First-principles data

Calculations on WMoS₃Te in P3m1, trigonal (-4.5% biaxial strain in the (0001) plane, other dimensions held) with GW (G0W0@LDA) yield a theoretical band gap of 0.86 eV. Calculations on NiNbMo₂ in Fm-3m, cubic with DFT-PBE yield a density of states at the Fermi level of 1.716 states/eV per atom, a shear modulus (Hill average) of 41.83 GPa, a Young's modulus (Hill average) of 117.7 GPa, an elastic constant C11 of 229.1 GPa, an elastic constant C12 of 199.4 GPa and an elastic constant C44 of 81.12 GPa.